We ran HSEsol on B on Si's site next to a vacancy of O in HfSiO4 in I41/amd (in its lowest form at each charge) (remark: the supercell may bias an open shell's anisotropy; not checked against measurements) and found that its formation energy shift per percent of tensile biaxial (001) strain, q = +2, at E_F = E_V is 14 meV/%, its minimum ∂E_form/∂ε over orientations, uniaxial tension along [100] with lateral relaxation, charge state +2, Fermi level at E_v is -62 meV/% and its formation energy change per unit tensile strain under [100] uniaxial stress, highest value over orientations, q = +2, E_F at the valence band maximum is 76 meV/%.

We ran PBE0-D3(BJ) on r²SCAN+rVV10 geometries on one Ne atom in a-SiCN:H (39 at.% H, Si36N22C28H54) (in the ring of 13 Si, 10 C and 3 N atoms forming one cell's bottleneck, centered 2 Å from the closest atom of the undeformed glass, with a closest contact of 2.12 Å between Ne and H) (remark: not checked against measurements; the glass is a bond-switching model) and found that its permeation activation energy E_P (maximum along the most favorable pathway through the glass, measured from the free gas) is 0.22 eV and its diffusion barrier (highest point on the lowest-barrier path through the glass, relative to the lowest-energy site) is 0.29 eV.

When Ni2In-type Zr2Al (r2SCAN-optimized geometry) is calculated with DFT (r2SCAN), the specific Sharvin conductance, (0001) plane is 0.705 ×10¹⁵ S/m², the specific Sharvin conductance, (10-10) plane is 0.515 ×10¹⁵ S/m², the specific Sharvin conductance, (11-20) plane is 0.518 ×10¹⁵ S/m² and the specific Sharvin conductance, (10-11) plane is 0.600 ×10¹⁵ S/m².

We ran DFT (r2SCAN) on an O atom (neighbours Ga at 1.93 Å (which has 4 O), In at 2.20 Å (5 O), In at 2.26 Å (5 O), In at 2.28 Å (5 O); 2.64 Å from the defect) at an O vacancy holding one H (charge -1; as H on metal; the missing O was bonded to 2 In and 1 Ga; nearest metals Ga at 1.8 Å, In at 2.2 Å, In at 2.5 Å, Ga at 3.2 Å and In at 3.5 Å) in InGaZnO4 in a low-density amorphous state at 5.24 g/cm³ (remark: such values missed their lab check; a learned potential made the glass; metals trap two of the electrons, and in HSE06 such forms are almost never as stable as charge +1; includes a lasting rearrangement of the glass; the sign means little, as η is near 1) and found that its oxygen-17 quadrupolar coupling C_Q is 2.24 MHz and its quadrupole asymmetry parameter η is 0.99.

When the surface reaction Ta(N(CH3)2)5(ads) → Ta(N(CH3)2)4(ads) + N(CH3)2(ads) on TaSi2(10-12) with Si termination is calculated with harmonic transition-state theory on r²SCAN+rVV10//rev-vdW-DF2 (remark: the same calculation in rev-vdW-DF2 missed its lab check on barriers), the log10 k_f(200 °C) in s⁻¹ is 5.5, the log10 k_f(300 °C) in s⁻¹ is 6.3, the log10 k_f(400 °C) in s⁻¹ is 6.9, the log10(k_rev/s⁻¹) at 300 °C, per site at unit coverages is -9.9 and the log10 of the reaction probability per incident gas molecule at 300 °C is -3.6.

We ran ωB97M-V//ωB97X-D3(BJ) on the polar dissociation of an isolated TaO(OH) molecule to TaO⁺ and OH⁻ by electron impact (remark: not checked against measurements; spin-contaminated) and found that its thermochemical onset at 0 K is 11.36 eV.

We ran HSE06-D3(BJ)//r²SCAN+rVV10 on FC6H4NH2 adsorbed on amorphous HfO2 film surface with an areal OH density of 6.7/nm² (1.19 nm² periodic slab model) (remark: not checked against measurements; one patch of a glass that a learned potential made) and found that its molecular ΔE_ads (negative for binding) is -1.54 eV.

When a surface O atom (bonded to Si, and to W of the adsorbate; 0.1 Å below the adsorbate-free surface's top heavy atom) beside the adsorbed product of the step O-WF5* + Si2H6 → O-WHF4* + SiH2(SiH3)F (earlier: WF6 binds at O-H and loses F as HF) on α-cristobalite SiO2(101) with 4.9 single silanols per nm² (coverage 0.61 per nm²) is calculated with r²SCAN on r²SCAN+rVV10 geometries (remark: the product may have lower forms), the ground-state q_Bader(O) is -1.31 e and the net Bader charge of the core-ionized oxygen atom, core-hole charge included is -0.79 e.

When substitutional Mn on the Ge site (MnGe) in GeSi3 in P-4m2 (ordered structure, atoms exchanged with the bulk elements) is calculated with hybrid DFT (HSE06) (remark: a hybrid suits this metal reservoir poorly; not checked against measurements), the formation energy with the Fermi level at midgap is 1.79 eV, the preferred defect charge q with the electron chemical potential at mid-gap is 0.00 e, the formation energy in the +1 charge state with the Fermi level at the valence band maximum is 1.74 eV, the formation energy in the 0 charge state with the Fermi level at the valence band maximum is 1.79 eV and the formation energy in the -1 charge state with the Fermi level at the valence band maximum is 2.33 eV.

We ran PBEsol ΔSCF on r²SCAN geometries on a Hf atom (bonded to 6 O at 2.05 to 2.20 Å and 1 Mo at 3.52 Å; 2.7 Å into the monoclinic HfO2(010) from the electrode's outer plane) in a stack of monoclinic HfO2(010) film with Mo(110) top and bottom electrodes and 5.6 × 10¹⁴ cm⁻² of extra oxygen (remark: atoms' shifts narrowly missed their lab check; one small model of the interface; a final state screened by an electron from the metal, up to 1 eV under the poorly screened one; the shift's zero is unsure by a few tenths of an eV; the frozen core made Hf's shifts 21% too large in test molecules) and found that its Hf 4f peak shift towards higher binding energy from the average position in monoclinic HfO2(010) at 3 to 5.5 Å from the metal surface is -0.41 eV, its Hf 4f core-level shift in the initial-state approximation, relative to the average for atoms 3 to 5.5 Å from the metal in monoclinic HfO2(010) is 0.02 eV and its screening part of the Hf 4f CLS vs. the mean line in m-HfO2(010) at 3–5.5 Å from the metal is -0.43 eV.

When the dipolar dissociation (DD) of an isolated Ti(SiH3)4 molecule by electron impact to give SiH3⁻ and isomerized Ti(SiH3)3⁺ is calculated with PBE0-D3(BJ)//ωB97X-D3(BJ) (remark: not checked against measurements), the thermochemical onset at 0 K is 5.80 eV.

We ran ωB97M-V//PBE0-D3(BJ) on the gas-phase reaction MoMeCl5 → MoCl5 + Me and found that its enthalpy of bond dissociation at 298 K is 36.9 kJ mol⁻¹, its ΔG (298 K, 1 bar) is -11 kJ mol⁻¹, its ΔG (500 K, 1 bar) is -43 kJ mol⁻¹ and its ΔG (700 K, 1 bar) is -75 kJ mol⁻¹.

When 3C-SiC (F-43m) with B on 3.12% of the C sites (1.5×10²¹ cm⁻³) (periodic array of neutral dopants, at the undoped r2SCAN lattice, no spin-orbit coupling) is calculated with DFT (r2SCAN) (remark: not checked against measurements), the band-unfolding weight on the Fermi surface is 61 %, the site-projected band weight on B (Fermi surface) is 15 % and the host band weight on the substitution site before doping (at the Fermi surface) is 2.3 %.

We ran RPBE on r²SCAN geometries on Ag on Si's site in NiSi in Pnma (rich limits set by the pure elements or spontaneous vacancies, ignoring other compounds) (remark: not checked against measurements) and found that its heat of solution of bulk silver at the Ni-rich limit is 0.74 eV and its heat of solution of bulk silver at the Si-rich limit is 1.67 eV.

When the W_Cu–S_Cu defect pair in Cu (copper) in Fm-3m (108-site supercell, 3.96 Å apart, on lattice sites 3.57 Å apart, sharing no host neighbours) is calculated with DFT (r2SCAN), the d_min(S-Cu) is 2.37 angstrom and the off-centre shift of sulfur relative to its lattice site is 0.33 angstrom.

We ran rev-vdW-DF2 on the dissociation of adsorbed CHNH2 into adsorbed NH2 and CH on Si-terminated hexagonal MoSi2(10-11) (remark: this method missed its lab check) and found that its activation barrier relative to the adsorbed reactant is 0.70 eV.